{"compound": "Co7GeSi17", "space_group": "P21/m", "method": "r²SCAN", "magnetization M [Bohr magnetons per atom]": 0.00}
{"compound": "Hf5BeBa24O36", "space_group": "P-1", "method": "r2SCAN0", "remark": "the magnetic order is undecided", "magnetization M [Bohr magnetons per atom]": 0.03}
{"compound": "Fe2Pd", "space_group": "P63/mmc", "method": "r²SCAN", "magnetization M [Bohr magnetons per atom]": 1.96}
{"compound": "Cu2Si2O5", "space_group": "Cmcm", "method": "r²SCAN", "magnetization M [Bohr magnetons per atom]": 0.00}
{"compound": "AgSr2Li3Te4", "space_group": "P-3m1", "method": "r2SCAN+rVV10", "magnetization M [Bohr magnetons per atom]": 0.00}
{"compound": "Sn2Th3Sr4As8", "space_group": "R-3m", "method": "HSEsol", "magnetization M [Bohr magnetons per atom]": 0.00}
{"compound": "Re3WON7H4", "space_group": "Pm", "method": "r²SCAN", "magnetization M [Bohr magnetons per atom]": 0.00}
{"compound": "α-WSnO4", "method": "HSE", "magnetization M [Bohr magnetons per atom]": 0.00}
{"compound": "Nb2Zr2C3As", "space_group": "P63/mmc", "method": "r²SCAN", "magnetization M [Bohr magnetons per atom]": 0.00}
{"compound": "Ti5Na2O10", "space_group": "Cmcm", "method": "r²SCAN", "remark": "the magnetic order is undecided", "magnetization M [Bohr magnetons per atom]": 0.00}
{"compound": "Zr3CN2", "space_group": "P63/mmc", "method": "r²SCAN", "magnetization M [Bohr magnetons per atom]": 0.00}
{"compound": "Li2Mg2SbAs", "space_group": "I-42d", "method": "r2SCAN+rVV10", "magnetization M [Bohr magnetons per atom]": 0.00}
{"compound": "AgAcO3", "space_group": "Pnma", "method": "r²SCAN", "magnetization M [Bohr magnetons per atom]": 0.00}
{"compound": "Pt3Si", "space_group": "I-4", "method": "r²SCAN", "magnetization M [Bohr magnetons per atom]": 0.00}
{"compound": "InAg7P8N16", "space_group": "P-4", "method": "r2SCANh", "magnetization M [Bohr magnetons per atom]": 0.00}
{"compound": "WIn2N4", "space_group": "R-3", "method": "HSE", "magnetization M [Bohr magnetons per atom]": 0.00}
{"compound": "NaCe2Y5Th2N10", "space_group": "P3m1", "method": "r²SCAN", "remark": "the magnetic order is undecided", "magnetization M [Bohr magnetons per atom]": 0.04}
{"compound": "FrGeCl3", "space_group": "Pm-3m", "method": "r2SCAN+rVV10", "magnetization M [Bohr magnetons per atom]": 0.00}
{"compound": "Ga9Cu2Ir4", "space_group": "R3", "method": "r²SCAN", "magnetization M [Bohr magnetons per atom]": 0.00}
{"compound": "NaZrSb", "space_group": "P4/nmm", "method": "r²SCAN", "remark": "the magnetic order is undecided", "magnetization M [Bohr magnetons per atom]": 0.12}
{"compound": "La6AsS5", "space_group": "C2/m", "method": "GGA-PBEsol", "magnetization M [Bohr magnetons per atom]": 0.00}
{"compound": "Rh3RuCs2Sb4", "space_group": "C222", "method": "GGA-PBEsol", "magnetization M [Bohr magnetons per atom]": 0.00}
{"compound": "Ga13Cs6Ge13As8", "space_group": "F-43m", "method": "r2SCAN+rVV10", "magnetization M [Bohr magnetons per atom]": 0.00}
{"compound": "Ti3HfS6", "space_group": "R-3", "method": "r2SCAN+rVV10", "magnetization M [Bohr magnetons per atom]": 0.00}
{"compound": "CoMo3Ge8", "space_group": "C2/m", "method": "r²SCAN", "remark": "the magnetic order is undecided", "magnetization M [Bohr magnetons per atom]": 0.00}
{"compound": "W2IrAlY2O12", "space_group": "P21", "method": "r²SCAN", "magnetization M [Bohr magnetons per atom]": 0.00}
{"compound": "ramsdellite MnO2", "method": "r2SCAN+U", "magnetization M [Bohr magnetons per atom]": 0.00}
{"compound": "Cd3Te2F2", "space_group": "P42/nmc", "method": "r2SCAN+rVV10", "magnetization M [Bohr magnetons per atom]": 0.00}
{"compound": "CuLuO2", "space_group": "R-3m", "method": "r2SCAN+U+rVV10", "magnetization M [Bohr magnetons per atom]": 0.00}
{"compound": "La2BeO4", "space_group": "Pnma", "method": "HSE", "magnetization M [Bohr magnetons per atom]": 0.00}
{"compound": "Ga4As3P", "space_group": "P-43m", "method": "r2SCAN+rVV10", "magnetization M [Bohr magnetons per atom]": 0.00}
{"compound": "TiCr3S6", "space_group": "P-31c", "method": "r²SCAN", "magnetization M [Bohr magnetons per atom]": 0.00}